Ni-site Se (SeNi) in Ba<sub>3</sub>NiO<sub>4</sub> (space group R-3c, No. 167) (1 in 4) was studied in rMS-RPBEl, where its total magnetization of the cell equals 6 μB and its highest spin moment of any atom equals 1.408 μB.
A neutral Ni vacancy defect (VNi) (site 2 of 2) in SrNi<sub>2</sub>TeO<sub>6</sub> (space group R3, No. 146) (40-atom cell) was studied in r2SCAN+rVV10, where its total magnetization of the cell equals 0.000 μB and its highest spin moment of any atom equals 1.629 μB.
Within r2SCAN+D3(BJ)-ATM, a neutral I vacancy (site 1 of 2) in AgI (space group P63mc) (32-atom cell) (remark: doubtful: the moment doesn't fit the electron count, so bands are partly filled on this k-mesh) is found to have a total magnetization of the cell of 0.778 μB and a highest spin moment of any atom of 0.084 μB.
Within EV93, Rh substituting for Ti in rutile TiO2 (space group P42/mnm) (1 in 16) is found to have a total magnetization of the cell of 0.999 μB and a highest spin moment of any atom of 0.565 μB.